DFT results

With r²SCAN, we obtain for the complex formed by an Al-on-Sn substitution and a Zn-on-Sn substitution (Al_Sn–Zn_Sn) in rutile tin dioxide (minimum-energy configuration at every charge state) (remark: not checked against measurements) a charge-state -2 relaxation volume, Fermi level pinned to the valence band edge of -5.5 Å3 and a relaxation volume in charge state -2 with the Fermi level at the conduction band minimum of -22.7 Å3.